Calculated properties

According to r²SCAN, an O atom (of a hydroxyl; neighbours In at 2.17 Å (which has 6 O), In at 2.21 Å (5 O), In at 2.38 Å (6 O); H at 0.971 Å; 0.97 Å from the defect) at interstitial H (charge +1; as a hydroxyl; nearest metals In at 2.7 Å, In at 2.7 Å, In at 2.7 Å, In at 3.2 Å and In at 3.8 Å) in amorphous In2O3 (remark: not checked against measurements; a learned potential made the glass; the structure isn't a minimum in HSE06; without the cell's charged background, about 0.2 eV higher per unit of positive charge; with the core hole its sign may differ) has an initial-state O 1s binding-energy shift (relative to its element's mean in the defect-free film) of 1.17 eV and an initial-state O 1s binding-energy shift (relative to the same atom without the defect) of 1.88 eV.
At the r²SCAN ΔSCF on r²SCAN+rVV10 geometries level, a C atom (in a molecule with no bond to the surface; bonded to 3 H and Si; one of 3 alike) of intact adsorbed SiMe3(NMe2) on Ru(0001) fully covered with fcc-site H (at a coverage of 0.99/nm²) (remark: not checked against measurements) shows an initial-state part of the C 1s shift (relative to C bonded to 3 H and Si in gaseous SiMe3(NMe2), after adding the adsorbate-free surface's work function) of 0.51 eV.
According to GGA-PBEsol, the band of the Mo-Cl stretch of Cl bonded to Mo (mixed with the wag of NH2 bonded to Si; motion of the slab's own bonds; 2 modes per cell) at the reacting site after the step N-H* + MoO2Cl2 → N-MoO2Cl* + HCl on Si(100)-(2×1), with one NH2 and one H on each dimer, and every NH2 on the same side of the row (1.2 nm² cell) (remark: not checked against measurements; the product may have lower forms) has an infrared intensity (per cell, field normal to the surface) of 20 km/mol.
According to rev-vdW-DF2, the reaction AlH3(N(CH3)3)* → AlH3* + N(CH3)3* on Al-terminated Al3Ta(110) precovered with 15.1 F per nm² (surface cell area 1.4 nm²) (remark: this method missed its lab check on clean surfaces' barriers; the layer has a lower arrangement that the search missed; the surface itself rearranges; counts from the reactant's rearranged layer; the top may be too high, as its layer is in a higher form than the reactant's; the search may have missed a lower arrangement of the layer; may include a further rebuilding of the surface; only an estimate, as no saddle converged; it binds differently on the clean surface) has an energy of the transition state less that on the clean surface, both relative to the gas of 0.49 eV.
According to CCSD(T)//ωB97X-D3(BJ), the gas-phase dissociative electron attachment e⁻ + SnH3(NEt2) → SnH3⁻ + NEt2 (remark: not checked against measurements) has a thermochemical threshold energy at 0 K of 0.73 eV.
At the r²SCAN level, a Ga atom (bonded to 4 O; 3.90 Å from the defect) at interstitial H (charge -1; as H on metal; nearest metals Ga at 1.6 Å, Ga at 2.3 Å, Ga at 2.4 Å, Ga at 2.8 Å and Ga at 3.0 Å) in amorphous In-Ga oxide (In:Ga = 1:5) (remark: not checked against measurements; a learned potential made the glass; usually not the lowest form at this charge; without the cell's charged background, about 0.2 eV higher per unit of positive charge; with the core hole its sign may differ) shows an initial-state Ga 1s binding-energy shift (relative to its element's mean in the defect-free film) of 0.03 eV and an initial-state Ga 1s binding-energy shift (relative to the same atom without the defect) of -0.13 eV.
According to r²SCAN, a Ga atom (with a share of the trapped electrons; neighbours O at 1.88, 2.06, 2.07 and 2.12 Å; nearest metal Zn at 2.47 Å; 1.58 Å from the defect) at an O vacancy (charge 0; the missing O was bonded to 1 Ga and 2 Zn; nearest metals Zn at 1.3 Å, Ga at 1.6 Å, Zn at 2.2 Å, Zn at 3.4 Å and Ga at 3.4 Å) in a-Ga-Zn-O (cation ratio Ga:Zn = 1:2) (remark: a learned potential made the glass) has a gain of s electrons in the atom's sphere (relative to the same atom without the defect) of 0.09.
At the r²SCAN+rVV10 level, a Pca2_1 ZrO2 (001) slab in vacuum (6 cation layers) (polar axis along c, NH substituted for O, 2 per face per 27 Å² cell, face polarity as cut) (remark: not checked against measurements; the film left that phase as it relaxed, and what it became depends on the search) shows a change from the bulk in the spacing between cation layers 1 and 2 (counted from the polarization's positive face) of -0.6 %, a change from the bulk in the spacing between cation layers 2 and 3 (counted from the polarization's positive face) of 3.9 %, a change from the bulk in the spacing between cation layers 3 and 4 (counted from the polarization's positive face) of 3.7 %, a change from the bulk in the spacing between cation layers 4 and 5 (counted from the polarization's positive face) of 3.8 % and a change from the bulk in the spacing between cation layers 5 and 6 (counted from the polarization's positive face) of -0.7 %.
At the harmonic transition-state theory on rev-vdW-DF2 level, the reaction Mo(N(CH3)2)3(NH3)* → Mo(N(CH3)2)3(NH2)* + H* on Mo/N-terminated β-Mo2N(001) (remark: this method missed its lab check on barriers; the barrier may be too low, as DFT didn't follow the whole path) shows a log10 of the forward rate constant in s⁻¹ (200 °C) of 1.9, a log10 of the forward rate constant in s⁻¹ (300 °C) of 3.6, a log10 of the forward rate constant in s⁻¹ (400 °C) of 4.8 and a log10 of the backward rate constant in s⁻¹ (300 °C, per site at unit coverages) of -6.2.
According to HSE06, a pair made of H at an interstitial site and Al-site Ge in AlN (charge -1, spin 1/2, about Cs symmetry, nucleus: N with 3 Al at 1.85 to 1.89 Å and 1 Ge at 2.01 Å, 2.01 Å from the atom with the most spin, mean of 2 alike) (remark: this charge is never the stable one) has a net p spin on the atom (in its PAW sphere) of 0.060 electrons.
At the r²SCAN with half a core hole level, an O atom (of a hydroxyl; neighbours Ga at 2.07 Å (which has 5 O), In at 2.12 Å (4 O); H at 0.979 Å; 0.98 Å from the defect) at interstitial H (charge +1; as a hydroxyl; nearest metals Ga at 2.5 Å, In at 2.6 Å, In at 2.7 Å, Ga at 2.9 Å and Zn at 3.0 Å) in amorphous 1:1:2 indium-gallium-zinc oxide (1 eV line broadening, absolute energy scale set by the measured peak of ZnO) (remark: such values missed their lab check; a learned potential made the glass) shows an onset of the O K-edge absorption (where the cross-section reaches 0.25 Mb) of 532.51 eV, a centroid of the O K-edge absorption (over 528 to 548 eV) of 539.72 eV, a peak energy of the O K-edge absorption (1st of 2 peaks) of 537.9 eV and a peak energy of the O K-edge absorption (2nd of 2 peaks) of 540.9 eV.
According to DD-PBE0 on HSE06 geometries, Pd on Al's site in α-Al2O3 (space group R-3c) (charge -1, spin 1, about C3 symmetry, nucleus: O with 4 Al at 1.82 to 2.01 Å, 4.22 Å from the atom with the most spin, mean of 3 alike) has an isotropic ¹⁷O hyperfine coupling a of -1.90 MHz, an axial ¹⁷O hyperfine coupling b (A∥ = a + 2b) of -0.43 MHz and a net spin on the atom (in its Voronoi cell) of 0.004 electrons.
At the r²SCAN level, a Ga atom (bonded to 4 O; 2.40 Å from the defect) at an O vacancy holding two H (charge +2; as one H on metal and a hydroxyl; the missing O was bonded to 1 In, 1 Ga and 1 Zn; nearest metals Zn at 1.9 Å, Ga at 1.9 Å, In at 2.3 Å, Ga at 3.3 Å and In at 3.7 Å) in amorphous In-Ga-Zn oxide (In:Ga:Zn = 3:2:1) (remark: not checked against measurements; a learned potential made the glass; without the cell's charged background, about 0.2 eV higher per unit of positive charge; with the core hole its sign may differ) shows an initial-state Ga 1s binding-energy shift (relative to its element's mean in the defect-free film) of 0.49 eV and an initial-state Ga 1s binding-energy shift (relative to the same atom without the defect) of 0.21 eV.
At the r²SCAN with HSE06 band edges level, Al at an interstitial site in ferroelectric orthorhombic HfO2 (remark: a lower state may be missing; a charge may not be stable; the host's gap may be too narrow; the carriers probably lie mostly on the host's atoms) shows a transition level above valence band (-1/-2) of 5.37 eV, a transition level below conduction band (-1/-2) of 0.71 eV, a transition level above valence band (-2/-3) of 5.43 eV and a transition level below conduction band (-2/-3) of 0.65 eV.
According to PBEsol on HSE06 geometries, a pair made of a N self-interstitial and Ga-site Fe in GaN (charge +2, spin 2, about C1 symmetry, nucleus: Ga with 4 N at 1.93 to 1.96 Å, 3.18 Å from the atom with the most spin) (remark: may be spin-contaminated; the isotropic part lacks core polarization) has an isotropic ⁶⁹Ga hyperfine coupling a of 10.6 MHz and an axial ⁶⁹Ga hyperfine coupling b (A∥ = a + 2b) of 1.41 MHz.
At the GGA-PBEsol level, W self-diffusion along the coherent interface of W(001) with TiN(001) (near-coincidence 1:1 cell, rotated through 0°, TiN layer under 5.9% and 5.9% in-plane strain) (remark: the same calculation in r2SCAN missed its lab check; an idealized interface) shows a migration barrier of the W vacancy (along [010]) of 2.38 eV, a migration barrier of the W vacancy (along [-100]) of 2.38 eV, a migration barrier of the W self-interstitial (along [010]) of 1.39 eV and a migration barrier of the W self-interstitial (along [-100]) of 1.39 eV.